Calculated properties

compound  case  method  remark  Mg 2p3/2 binding energy (referenced to the vacuum level of the adsorbate-free surface, calibrated to one measured line) [eV]
bare MgO (100) substrate  surface Mg atom (bonded to 4 O, and to F and C of the adsorbate; 0.1 Å above the adsorbate-free surface's top heavy atom) beside reacted CF2 (split into CO (with O from the slab, on Mg) and 2 × F (on Mg)), coverage = 0.71/nm2  r2SCAN ΔSCF on r2SCAN+rVV10 geometries  its lab check passed, but had no case like this; its calibration, in a metal, may not carry over; other products may be lower  54.13